{"compound": "BaRh₃Zn₂", "space_group": "#191", "system": "-3.6% equibiaxial strain in (0001)", "method": "r²SCAN", "remark": "doubtful: the average over energy may be far from the value at the Fermi level itself, and can even change the other way", "electronic density of states near the Fermi level (within about 0.2 eV) [states/eV per atom]": 0.996}
{"compound": "CSe₂ (carbon diselenide)", "space_group": "#205", "system": "P = 0.5 GPa", "method": "HSE06", "computed smallest valence-to-conduction band gap at the same k-point [eV]": 3.179, "hole effective mass (harmonic mean over directions) [m_0]": 1.005}
{"compound": "Co3Ga", "space_group": "Pm-3m", "system": "+2% biaxial strain in the (001) plane, other dimensions held", "method": "WC", "magnetic moment per atom [μB/atom]": 1.0}
{"compound": "Sn₄SeS₃", "space_group": "#6", "system": "-2.4% equibiaxial strain in (010)", "method": "HSE06", "lattice constant a [Å]": 5.913, "unit-cell parameter b [Å]": 4.103, "lattice parameter c [Å]": 8.546, "density [g/cm3]": 5.476, "mean distance to the closest neighbouring atom [Å]": 2.635, "minimum distance from Se to its nearest neighbors [Å]": 2.752}
{"compound": "Nb₄VRh₅", "space_group": "#123", "system": "-1.5% equibiaxial strain in (001)", "method": "PBEsol", "electronic density of states near the Fermi level (within about 0.2 eV) [states/eV per atom]": 0.896, "average in-plane stress (tensile positive) [GPa]": -6.005}
{"compound": "PdIn5", "space_group": "P4/mmm", "method": "PBEsol", "cell volume per atom [Å3/atom]": 25}
{"compound": "MoAl₂SbO₈", "space_group": "#65", "method": "PBEsol", "remark": "not the ground state", "heat of formation [eV/atom]": -2.3}
{"compound": "CsKNaSb", "space_group": "#164", "method": "PBEsol", "bulk elastic modulus [GPa]": 13}
{"compound": "GdPd₂Si₂", "space_group": "#139", "system": "ε_[001] = -1.5%, uniaxial", "method": "PBEsol", "lattice constant a [Å]": 4.137, "lattice parameter c [Å]": 9.787, "density [g/cm3]": 8.450, "mean distance to the closest neighbouring atom [Å]": 2.530, "minimum distance from Pd to its nearest neighbors [Å]": 2.437, "longest Pd–X distance (X = first-shell neighbor) [Å]": 2.437}
{"compound": "AgGaSe2", "space_group": "P42/m", "system": "on the lattice of AgAlSe2", "method": "HSE06", "computed E_gap [eV]": 3.4, "expt.": "unstrained AgGaSe2 (chalcopyrite, I-42d): band gap = 1.82 eV"}
{"compound": "Mg₃HgZnS₅", "space_group": "#160", "method": "SevenNet-0 (machine-learned potential)", "heat of formation [eV/atom]": -1.0}
{"compound": "C₆H₆In₂F₂O₄", "space_group": "#2", "system": "P = 1 GPa", "method": "r2SCAN+D3(BJ)", "longest C–X distance (X = first-shell neighbor) [Å]": 1.396, "(V − V_0)/V_0 [%]": -4.339}
{"compound": "Pt₂NiZn", "space_group": "#139", "system": "in the ferromagnetic phase", "method": "OFR2", "remark": "doubtful: it includes the strain energy of another functional's geometry", "heat of formation [eV/atom]": -0.3}
{"compound": "VIn₃O₆", "space_group": "#146", "system": "in the ferromagnetic phase", "method": "LDA", "remark": "doubtful: it includes the strain energy of another functional's geometry", "heat of formation [eV/atom]": -2.0}
{"compound": "Y₄SeO₂", "space_group": "#166", "system": "+0.5% equibiaxial strain in (11-20)", "method": "r2SCAN+SOC", "computed E_gap [eV]": 0.0}
{"compound": "C₃H₅As₃O₈", "space_group": "#36", "method": "HISS", "computed smallest valence-to-conduction band gap at the same k-point [eV]": 4.081}
{"compound": "HfZr2C2", "space_group": "P3m1", "method": "PBEsol", "cell volume per atom [Å3/atom]": 15}
{"compound": "Ba2MnZn2As2O2", "space_group": "I4/mmm", "system": "spins alternating (110) planes", "method": "PBEsol", "density [g/cm3]": 6.364, "mean distance to the closest neighbouring atom [Å]": 2.439}
{"compound": "RhCu7", "space_group": "P-6m2", "method": "r²SCAN", "cell volume per atom [Å3/atom]": 13}
{"compound": "MnGe₂F₆", "space_group": "#2", "method": "HSE06", "computed E_gap [eV]": 4.6}
{"compound": "LuOBr", "space_group": "Pmmn", "system": "on the lattice of ScOBr", "method": "rev-vdW-DF2", "hole effective mass (harmonic mean over directions) [m_0]": 0.684}
{"compound": "Ba₂SrScO₆", "space_group": "#225", "system": "P = 8 GPa", "method": "SevenNet-l3i5 (machine-learned potential)", "cell volume per atom [Å3/atom]": 16}
{"compound": "C30H20OTe", "space_group": "P-1", "method": "LDA", "hole effective mass (harmonic mean over directions) [m_0]": 3.167}
{"compound": "ScPt₂Cd", "space_group": "#123", "method": "PET-MAD-S 1.6 (machine-learned potential)", "elastic stiffness constant C44 [GPa]": 62.88, "Voigt-Reuss-Hill Poisson ratio ν_VRH": 0.353, "isotropic aggregate V_P [km s⁻¹]": 3.879, "aggregate shear-wave velocity V_S [km s⁻¹]": 1.849, "Θ_D (elastic) [K]": 239.9}